DFT results

At the DD-PBE0 level, (O2)_i in low-density a-InGaZnO4 (ρ = 4.75 g cm⁻³) (Fermi level at the conduction band minimum, against O2 gas) (remark: a learned potential made the glass; not checked against measurements, and a related check on crystals missed; without dispersion) shows a standard deviation of the energy of formation at charge 0 across sites neighbouring voids of 0.01 eV, a standard deviation of the energy of formation at charge -1 across sites neighbouring voids of 0.27 eV and a standard deviation of the energy of formation at charge -2 across sites neighbouring voids of 0.34 eV.